MoReS4, sheet; PBE; electronic DOS in a window of about ±0.2 eV centered on the Fermi energy 0.501 states/eV per atom
ordered Ta0.5Nb0.5Co3 (P-6m2), -1.2% uniaxial strain along [0001]; r2SCAN; electronic DOS in a window of about ±0.2 eV centered on the Fermi energy 0.844 states/eV per atom; strain-induced change in total energy 2.271 meV atom⁻¹; uniaxial stress (tension positive) -4.969 GPa
NiCoSi4 (P4/mmm); BLYP; electronic DOS in a window of about ±0.2 eV centered on the Fermi energy 0.185 states/eV per atom
fluorite-type AuIn2; LDA; electronic DOS in a window of about ±0.2 eV centered on the Fermi energy 0.337 states/eV per atom; Fermi-surface average of vF 11.80 10⁵ m/s; Hill-averaged shear modulus GH 23.15 GPa; E_VRH 63.78 GPa; elastic tensor component C11 112.7 GPa; elastic tensor component C12 73.67 GPa